Simulation summary

formula  symmetry  case  method  remark  result
cubic diamond (C)  -  nitrogen in an interstitial position, N↑ − N↓ equivalent to 1 μB at q = 0 and 0 μB at q = -1  r2SCAN  -  mass-weighted displacement ΔQ between charge states 0 and -1 0.24 amu^½ Å; peak atomic displacement for the 0/-1 charge-state pair 0.02 Å
anatase TiO2  I41/amd  N on O's site, net spin 2 μB at charge +3 and 1 μB at charge +2, in a metastable form at charge +2  HSE06  one charge is never the lowest (negative U)  mass-weighted displacement ΔQ between charge states +3 and +2 2.45 amu^½ Å; peak atomic displacement for the +3/+2 charge-state pair 0.30 Å
diamond-cubic Ge  Fd-3m  P on Ge's site next to Sb on Ge's site, net spin 1 μB at charge +1 and 0 μB at charge 0  HISS  one charge is never the lowest (negative U); it has rearranged away from the named sites; the pair isn't bound at some charges  mass-weighted displacement ΔQ between charge states +1 and 0 5.68 amu^½ Å; peak atomic displacement for the +1/0 charge-state pair 0.84 Å
cassiterite (SnO₂)  -  scandium on the tin site, N↑ − N↓ equivalent to 1 μB at q = 0 and 0 μB at q = -1  HISS  -  mass-weighted displacement ΔQ between charge states 0 and -1 3.24 amu^½ Å; peak atomic displacement for the 0/-1 charge-state pair 0.18 Å